DFT results

- isolated neutral Sr–Zr atom pair, head-on impact, CM-frame energies, lowest electronic state obtained: scalar-relativistic MP2 (remark: not checked against measurements) internuclear separation at closest approach for E = 3 eV 2.034 angstrom, internuclear separation at closest approach for E = 10 eV 1.761 angstrom, internuclear separation at closest approach for E = 30 eV 1.480 angstrom, internuclear separation at closest approach for E = 100 eV 1.178 angstrom, internuclear separation at closest approach for E = 300 eV 0.910 angstrom, internuclear separation at closest approach for E = 1000 eV 0.645 angstrom
- isolated neutral N–Cs atom pair, head-on impact, CM-frame energies, lowest electronic state obtained: scalar-relativistic ωB97M-V (remark: not checked against measurements) internuclear separation at closest approach for E = 1 eV 1.743 angstrom, internuclear separation at closest approach for E = 3 eV 1.578 angstrom, internuclear separation at closest approach for E = 10 eV 1.371 angstrom, internuclear separation at closest approach for E = 30 eV 1.166 angstrom, internuclear separation at closest approach for E = 100 eV 0.923 angstrom, internuclear separation at closest approach for E = 300 eV 0.683 angstrom
- an isolated pair of neutral I and Pt atoms, lowest electronic state found, head-on collision, by centre-of-mass energy: scalar-relativistic MP2 (remark: not checked against measurements; less sure, as one determinant describes the pair poorly) internuclear separation at closest approach for E = 3000 eV 0.567 angstrom
- isolated neutral Sr–Pd atom pair, head-on impact, CM-frame energies, lowest electronic state obtained: scalar-relativistic Hartree-Fock (remark: not checked against measurements) internuclear separation at closest approach for E = 1 eV 2.081 angstrom, internuclear separation at closest approach for E = 3 eV 1.899 angstrom, internuclear separation at closest approach for E = 10 eV 1.649 angstrom, internuclear separation at closest approach for E = 30 eV 1.410 angstrom, internuclear separation at closest approach for E = 100 eV 1.142 angstrom, internuclear separation at closest approach for E = 300 eV 0.913 angstrom